First-principles data

Compound & Space group & Method & Remark & Density of states within about 0.4 eV of the Fermi level [states/eV per atom] \\
\hline
CdO & Fm-3m & DFT (LDA) & doubtful & 0.052 \\